Computed values

Q: What does DFT (LDA) give for NaAgF₃ (space group #221)?
A: The theoretical bandgap is 0.00 eV.

Q: What does HSE06+D3 give for C₁₀H₁₈ (space group #14)?
A: The theoretical bandgap is 7.48 eV.

Task: estimate the DFT-r2SCAN result for Hf₂Ni₂Au (space group #127) (-3% biaxial strain in the (100) plane).
Answer: theoretical bandgap 0.00 eV

Q: What does GW (G0W0@PBE) give for Al4PAs3 (space group Amm2)?
A: The theoretical bandgap is 1.92 eV.